First-principles data

| Compound | Symmetry | Method | Remark | Formation energy [eV/atom] |
|---|---|---|---|---|
| Bi₂GaBa₆ | P6̄2m | PET-MAD-S 1.6 (machine-learned potential) | - | -0.82 |
| ordered CaAl₀.₂₅Ga₀.₇₅AsO | Cm | r2SCAN+D3(BJ) | doubtful: it includes the strain energy of another functional's geometry | -1.89 |
| TiZnGa | P63/mmc | PBEsol | - | -0.38 |
| CoMn₂V₃ | P4/mmm | optPBE-vdW | doubtful: it includes the strain energy of another functional's geometry | -0.23 |
| In₃Ca₂ | Fdd2 | r2SCAN+rVV10+SOC | doubtful: it includes the strain energy of another functional's geometry | -0.53 |
| AlHg₂CuTe₃Se | Pc | PET-OMat-S (machine-learned potential) | - | -0.28 |
| LaN2 | C2/c | HSE06 | doubtful: it includes the strain energy of another functional's geometry | -0.81 |
| GaIn₂Te₂Se | I4mm | PBEsol | - | -0.29 |
| Al₇Ag₂Y₃ | R3̄m | r²SCAN | - | -0.51 |
| In₂Ag₆Au | C2/m | PET-OMat-S (machine-learned potential) | - | -0.08 |
| CuNi₃Ti₂ | P3̄m1 | PBEsol | - | -0.35 |
| ordered Ga₀.₅Al₀.₅Bi | R3m | HSE06 | doubtful: it includes the strain energy of another functional's geometry | -0.04 |
| CuTbSb₂ | P4/nmm | MACE-MPA-0 (machine-learned potential) | - | -0.63 |
| Cd₃Zn₂MgSeSTe₄ | Cm | SG4 | doubtful: it includes the strain energy of another functional's geometry | -0.47 |
| AlNb₄GeC₂ | P6̄m2 | OFR2 | doubtful: it includes the strain energy of another functional's geometry | -0.61 |
| Al₂Ga₂Co₃ | R3̄m | HSE06 | doubtful: it includes the strain energy of another functional's geometry | -0.18 |
| Al₄CuRh₅ | P4/mmm | r²SCAN | - | -0.95 |
| ordered Hf₂Al₀.₂₅Ga₀.₇₅N | R3̄m | PET-OMat-S (machine-learned potential) | - | -1.10 |
| AlPt₄Sc₂Ge | Amm2 | r2SCAN+SOC | doubtful: it includes the strain energy of another functional's geometry | -1.12 |
| Nb₃Se | Pm3̄n | PET-OMAD-S (machine-learned potential) | - | -0.22 |
| Ir₄Mg | I4/m | r2SCAN+rVV10 | - | -0.13 |
| NiIr₃ | P4/mmm | PET-OMat-S (machine-learned potential) | - | 0.02 |
| BiY₃O₄Se₂ | Amm2 | r²SCAN | - | -2.80 |
| ilmenite-type zinc metagermanate | - | r²SCAN | - | -1.76 |